DFT results

AuCoCuSe3 (P3m1) by r2SCAN+rVV10 → calculated Eg 0.0 eV
ClN3 (Cmc21) by HSE06+D3 → calculated Eg 3.8 eV
Co2TaO6 (P42/mnm) by r²SCAN → calculated Eg 0.0 eV
AgAlAu6Zn2 (P4/mmm) by HSE06 → calculated Eg 0.0 eV
GeMgS3 (P-1), no spin by r2SCAN+rVV10 → calculated Eg 2.6 eV
RaTe3 (P4bm) by HSE06 → calculated Eg 1.4 eV
C3Mg4SeY2 (P2/c) by r²SCAN → calculated Eg 0.0 eV
Ir2OS3 (P2/m) by r2SCAN+rVV10 → calculated Eg 0.0 eV
Al2Ga4O11Sr2 (R-3c) by r2SCANh → calculated Eg 4.8 eV
CaMgGe2O6 (C2/c) by HSE06 → calculated Eg 5.2 eV
HgMnTe (P4/nmm) by HSE06 → calculated Eg 1.5 eV
BaO4SrZr (C2/m) by r²SCAN → calculated Eg 3.7 eV
Ac3BiTe3 (R3c) by HSE06 → calculated Eg 1.1 eV
Cu3NbTe4 (P3m1) by r2SCAN+rVV10 → calculated Eg 0.0 eV
SSb2Se2TeTl2 (P-1) by vdW-DF-cx → calculated Eg 0.3 eV
Li3S4Sb (Pmn21) by r2SCANh → calculated Eg 3.4 eV
InSn2Te (P-3m1) by r²SCAN → calculated Eg 0.0 eV
GeSn3Te4 (Cm) by r2SCAN+rVV10 → calculated Eg 0.3 eV
GaHfN (Cccm) by r²SCAN → calculated Eg 0.0 eV
AlCNSi (Pna21) by HSE06 → calculated Eg 4.6 eV
Bi2TeO6 (Cmce) by G0W0 with spin-orbit coupling → calculated Eg 3.2 eV
CGe (P-3) by r2SCAN+rVV10 → calculated Eg 0.0 eV
Fe6O12U (R-3) by r²SCAN → calculated Eg 1.4 eV
Ta2Se5 (Pm) by r2SCAN+rVV10 → calculated Eg 0.0 eV